First-principles data

At the r2SCAN level, Fr₃(B₁₂H₁₂)Cl [R3̄m, no. 166] shows a r2SCAN band gap before spin-orbit correction of 5.28 eV.
At the r2SCAN level, Zn₂Sn₂Sb₃As [C2, no. 5] shows a r2SCAN band gap before spin-orbit correction of 0.16 eV.
According to r2SCAN, Tl₂SnCl₅F [I4mm, no. 107] has a r2SCAN band gap before spin-orbit correction of 3.09 eV.
According to r2SCAN, NaSiON [Pca2₁, no. 29] has a r2SCAN band gap before spin-orbit correction of 4.74 eV.